calcium ferrite-type strontium scandate, Fe incorporated on the Sc sublattice, multiplicity 4, Wyckoff letter c, fractional position 0.07, 0.25, 0.39 / HSE06 (remark: further charges may be stable) / (2+/+) thermodynamic transition level above the valence band edge: 0.40 eV / (2+/+) thermodynamic transition level below the conduction band edge: 4.76 eV / (+/0) thermodynamic transition level above the valence band edge: 0.64 eV / (+/0) thermodynamic transition level below the conduction band edge: 4.51 eV / (0/-) thermodynamic transition level above the valence band edge: 3.01 eV / (0/-) thermodynamic transition level below the conduction band edge: 2.15 eV